When BaCaF2Cl2 (space group Imma) is calculated with PBE+D4 (remark: doubtful), the harmonic mean of the directional hole effective masses is 1.590 m_e. When triclinic Sb6SeTe8 (space group P1) is calculated with HSE06, the calculated largest gap near EF is 0.617 eV and the calculated ε(lowest unoccupied) − ε(highest occupied) is 0.617 eV.